[DFT-HSE06] rutile O2Ti in P4_2/mnm, Ag substituting for Ti (Ag_Ti), charge -2, spin 1/2, about C2h symmetry, nucleus: Ti with 6 O at 1.81 to 2.03 Å, 2.95 Å from the atom with the most spin, mean of 2 alike (remark: hardly checked against measurements for such a metal): isotropic hyperfine parameter a for ⁴⁷Ti = 0.69 MHz, ⁴⁷Ti anisotropic hyperfine coupling b (A∥ = a + 2b) = 0.06 MHz
[DFT-HSE06] antiferrodistortive O3SrTi, Ag substituting for Ti (Ag_Ti), charge -2, spin 1/2, about Ci symmetry, nucleus: Ti with 6 O at 1.84 to 2.01 Å, 3.89 Å from the atom with the most spin, mean of 2 alike (remark: hardly checked against measurements for such a metal; some of the distortion may be the host's own): isotropic hyperfine parameter a for ⁴⁷Ti = -9.58 MHz, ⁴⁷Ti anisotropic hyperfine coupling b (A∥ = a + 2b) = -1.59 MHz
[r2SCAN on HSE06 geometries] m-HfO2, Ti-F pair (Ti_Hf–F_O), charge -1, spin 1, on the O site with 3 Hf at a mean 2.08 Å, about C1 symmetry, nucleus: Ti with 6 O at 2.13 to 2.34 Å and 1 F at 2.22 Å, part of the defect and with the most spin (remark: transition-metal guests' couplings missed their lab check; much of the isotropic part may be the PAW potential's error; the orbital term is left out, and may be large; in a test radical the isotropic part was over 25% off the all-electron value): isotropic hyperfine parameter a for ⁴⁷Ti = 21.5 MHz
[PBEsol on HSE06 geometries] wurtzite AlN, Zr-Ti pair (Zr_Al–Ti_Al), charge +1, spin 1/2, about Cs symmetry, nucleus: Ti with 4 N at 1.94 to 2.07 Å, part of the defect and with the most spin (remark: transition-metal guests' couplings missed their lab check; much of the isotropic part may be the PAW potential's error; the orbital term is left out, and may be large): isotropic hyperfine parameter a for ⁴⁷Ti = 22.8 MHz